According to PBE0-D3(BJ), gaseous PMe2(OMe) has a shortest P-C distance (centre to ligand) of 1.825 Å, a longest P-C distance (centre to ligand) of 1.835 Å, a P-O distance (centre to ligand) of 1.656 Å, an intrinsic atomic orbital charge on the central P of 0.81 e and a Bader charge on the central P of 1.82 e.

According to PBE0-D3(BJ), gaseous PMe2Ph has a shortest P-C distance (centre to ligand) of 1.829 Å, a longest P-C distance (centre to ligand) of 1.843 Å, an intrinsic atomic orbital charge on the central P of 0.57 e and a Bader charge on the central P of 1.58 e.

At the PBE0-D3(BJ) level, gaseous P(iPr)3 shows a shortest P-C distance (centre to ligand) of 1.865 Å, a longest P-C distance (centre to ligand) of 1.876 Å, an intrinsic atomic orbital charge on the central P of 0.47 e and a Bader charge on the central P of 1.39 e.